Calculated properties

## Ge1 Pt5 Zn1 [P4/mmm]
r2SCAN meta-GGA results
interband ε2 (0.5 eV): 57
interband ε2 (0.75 eV): 38
interband ε2 (1 eV): 25
interband ε2 (1.25 eV): 36
interband ε2 (1.5 eV): 41
interband ε2 (2 eV): 24